In the lab, FeVO3 (phase not stated) shows a saturation moment per atom of 0.03 μB (4.2 K, at 11 kG, weak net moment, vibrating coil magnetometer). With r2SCAN+rVV10, we obtain for FeVO3 in R3c a magnetic moment of 0.60 μB per atom. With DFT (PBE), we obtain for EuB$_2$C$_2$ in I4/mcm a magnetic moment of 0.00 μB per atom. Calculations on Sr$_2$FeO$_3$Cl in P4/nmm with DFT (PBE) yield a magnetic moment of 0.00 μB per atom. Calculations on Ba$_2$Mn$_4$As$_2$Se$_3$ in I$\bar{4}$m2 with r2SCAN+rVV10 yield a magnetic moment of 0.00 μB per atom.